{"formula": "beta-silicon nitride", "case": "complex formed by Ge incorporated on the Si sublattice and O incorporated on the N sublattice, charge 0, spin 1/2, on the N site with 3 Si at a mean 1.73 Å, about Cs symmetry, nucleus: N with 3 Si at 1.74 Å, 3.76 Å from the atom with the most spin", "xc": "HSE06 hybrid DFT", "remark": "this charge is never the stable one", "¹⁴N principal hyperfine coupling constant (smallest in magnitude) [MHz]": 0.64, "intermediate-magnitude principal value of the ¹⁴N hyperfine tensor [MHz]": 0.66, "principal ¹⁴N hyperfine coupling constant of largest magnitude [MHz]": 2.75, "core-polarization contribution to the ¹⁴N isotropic hyperfine coupling constant [MHz]": -0.57}
{"formula": "sinoite (disilicon dinitride oxide)", "case": "complex formed by an O-site vacancy and a Si-site vacancy, charge -1, spin 1/2, about C1 symmetry, nucleus: N with 2 Si at 1.63 Å, 2.98 Å from the atom with the most spin", "xc": "HSE06 hybrid DFT", "¹⁴N principal hyperfine coupling constant (smallest in magnitude) [MHz]": 14.7, "intermediate-magnitude principal value of the ¹⁴N hyperfine tensor [MHz]": 14.9, "principal ¹⁴N hyperfine coupling constant of largest magnitude [MHz]": 24.1, "core-polarization contribution to the ¹⁴N isotropic hyperfine coupling constant [MHz]": -2.74}
{"formula": "w-aluminum nitride", "case": "C incorporated on the Al sublattice, charge 0, spin 1/2, about Cs symmetry, nucleus: N with 1 C at 1.48 Å and 3 Al at 1.94 to 2.03 Å, 1.48 Å from the atom with the most spin", "xc": "HSE06 hybrid DFT", "¹⁴N principal hyperfine coupling constant (smallest in magnitude) [MHz]": 0.30, "intermediate-magnitude principal value of the ¹⁴N hyperfine tensor [MHz]": -5.00, "principal ¹⁴N hyperfine coupling constant of largest magnitude [MHz]": -5.86, "core-polarization contribution to the ¹⁴N isotropic hyperfine coupling constant [MHz]": -0.26}
{"formula": "hexagonal gallium nitride", "case": "complex formed by Si incorporated on the Ga sublattice and a Ga-site vacancy, charge +1, spin 3/2, about C1 symmetry, nucleus: N with 3 Ga at 1.93 to 1.94 Å, with the most spin", "xc": "HSE06 hybrid DFT", "remark": "a state with opposed spins is lower; the ground state is unsure", "¹⁴N principal hyperfine coupling constant (smallest in magnitude) [MHz]": -1.55, "intermediate-magnitude principal value of the ¹⁴N hyperfine tensor [MHz]": -1.59, "principal ¹⁴N hyperfine coupling constant of largest magnitude [MHz]": 37.5, "core-polarization contribution to the ¹⁴N isotropic hyperfine coupling constant [MHz]": -13.3}